1. Br3 In1 Mg1(1 0 1) surface [Pnma, no. 62], outermost layer In, subsurface Br, In, 2 Br and Mg: r2SCAN+rVV10 empty surface states below conduction bottom 0.33 eV, tensile surface stress averaged over directions 0.2 N/m
2. Al1 Ga3 P4(1 0 0) surface [P4̄3m, no. 215], outermost layer half a layer of Ga, subsurface 2 P: r²SCAN empty surface states below conduction bottom 0.63 eV, tensile surface stress averaged over directions -0.2 N/m
3. Ba5 P4(1 0 0) surface [Pnma, no. 62], outermost layer 2 Ba, subsurface 2 Ba and P: r2SCAN+rVV10 empty surface states below conduction bottom 0.36 eV, tensile surface stress averaged over directions 0.1 N/m
4. CuAu-ordered CuAlS₂(0 0 1) surface, outermost layer half a layer of Cu, subsurface S: r²SCAN empty surface states below conduction bottom 0.29 eV, tensile surface stress averaged over directions -0.2 N/m